Calculated properties

At the r2SCAN+rVV10 level, a free-standing (11-20) film of 10 cation layers cut from wurtzite (P63mc) ZnO (with 2 H2O taken up on each face per 29 Å² cell) (remark: not checked against measurements; sensitive to the arrangement of H; the k-mesh can miss a band edge) shows an ionisation energy (face with the higher vacuum level) of 5.75 eV, an ionisation energy (face with the lower vacuum level) of 5.73 eV, an electron affinity (face with the higher vacuum level) of 4.17 eV, an electron affinity (face with the lower vacuum level) of 4.15 eV and a calculated band gap (counting any surface states) of 1.58 eV.
According to r2SCAN+rVV10, a C atom (bonded to 3 H and C; one of 4 alike) of gaseous bis(acetylacetonato)palladium (Pd(acac)2) (one molecule in free space) has a bond length C-H of 1.09 Å and a bond length C-C of 1.50 Å.
According to RPBE//rev-vdW-DF2, the reaction Ta(CH3C(CH2)CH3)Cl4* → TaCl4* + CH3C(CH2)CH3* on Al-terminated Al3Ta(110) (remark: this method puts whole depositions too far uphill; the program warned about an electronic state) has a reaction energy (each species adsorbed separately) of -0.79 eV.
According to one-shot HSE06 on r2SCAN+rVV10 orbitals and geometries, the 6-cation-layer free-standing (10-10) slab of hexagonal wurtzite GaN (P63mc) ((2×1) cell, 3 HF(ads)/33 Å² on each side) (remark: not checked against measurements; some molecules are loosely bound and turn easily; sensitive to the arrangement of H; the k-mesh can miss a band edge) has an ionisation energy (mean of both faces) of 8.77 eV, an electron affinity (mean of both faces) of 5.25 eV and a calculated band gap (counting any surface states) of 3.52 eV.